First-principles data

compound, system, theory, remark, relative electronic energy of the singlet (quintet = 0) [eV], ΔE_elec(triplet − quintet) [eV]
gaseous Cr(CO)3, name: tricarbonylchromium, r2SCAN-D4//ωB97X-D3(BJ), a ground state's spin is unsure, -0.17, 0.22